Calculations on the (11-20) surface of MnFe2Co (P-6m2) (4.9 Å film) with DFT (r2SCAN) yield a net moment of 2.94 μB/atom.